First-principles data

When magnesium zinc oxide (MgZnO2) (C2/m) (external pressure of 10 GPa) is calculated with r2SCAN meta-GGA, the unit cell dimension a is 9.777 Å, the b-axis lattice constant is 2.948 Å, the length of lattice vector c is 5.097 Å, the ρ_calc is 5.586 g cm⁻³, the mean nearest-neighbour (NN) spacing is 2.073 Å and the d_min(Zn–first shell) is 2.092 Å.
When niobium tungsten molybdenum selenide (NbW2MoSe8) (P-6m2) is calculated with PBE+D3(BJ), the unit cell dimension a is 3.314 Å, the length of lattice vector c is 25.38 Å, the ρ_calc is 8.174 g cm⁻³, the mean nearest-neighbour (NN) spacing is 2.548 Å, the d_min(Se–first shell) is 2.535 Å and the longest Se bond length in the first coordination shell is 2.574 Å.
In the lab, Ti2AlC0.5N0.5 (alloy, 211 MAX phase, P63/mmc) shows a density of 4.2 g/cm³. When Ti4Al2CN (P-3m1) is calculated with DFT (PBEsol), the unit cell dimension a is 3.004 Å, the length of lattice vector c is 13.55 Å, the ρ_calc is 4.256 g cm⁻³, the mean nearest-neighbour (NN) spacing is 2.263 Å, the d_min(C–first shell) is 2.081 Å and the longest C bond length in the first coordination shell is 2.081 Å.
We ran DFT (PBEsol) on rubidium silver iodide (RbAgI2) (P-3m1) and found that its unit cell dimension a is 4.523 Å, its length of lattice vector c is 8.002 Å, its ρ_calc is 5.237 g cm⁻³, its mean nearest-neighbour (NN) spacing is 3.176 Å, its d_min(Rb–first shell) is 3.571 Å and its longest Rb bond length in the first coordination shell is 4.001 Å.
We ran DFT (PBEsol) on iridium platinum silicide (IrPtSi2) (P21/m) (biaxially strained by +1% in the (010) plane) and found that its unit cell dimension a is 5.475 Å, its b-axis lattice constant is 3.516 Å, its length of lattice vector c is 6.094 Å, its ρ_calc is 12.55 g cm⁻³, its mean nearest-neighbour (NN) spacing is 2.413 Å and its d_min(Pt–first shell) is 2.449 Å.
When tin silicide (Sn5Si9) (R3m) is calculated with DFT (PBE), the unit cell dimension a is 4.170 Å, the length of lattice vector c is 71.59 Å, the ρ_calc is 3.910 g cm⁻³, the mean nearest-neighbour (NN) spacing is 2.475 Å, the d_min(Si–first shell) is 2.351 Å and the longest Si bond length in the first coordination shell is 2.630 Å.
When In6Ga2Te7S (Amm2) (under uniaxial strain of -1% in the [100] direction) is calculated with r2SCAN meta-GGA, the unit cell dimension a is 6.851 Å, the b-axis lattice constant is 12.05 Å, the length of lattice vector c is 12.08 Å, the ρ_calc is 5.841 g cm⁻³, the mean nearest-neighbour (NN) spacing is 2.826 Å and the d_min(S–first shell) is 2.494 Å.
We ran DFT (PBEsol) on NiCuAl2 intermetallic (P3m1) and found that its unit cell dimension a is 2.742 Å, its length of lattice vector c is 8.049 Å, its ρ_calc is 5.583 g cm⁻³ and its mean nearest-neighbour (NN) spacing is 2.459 Å.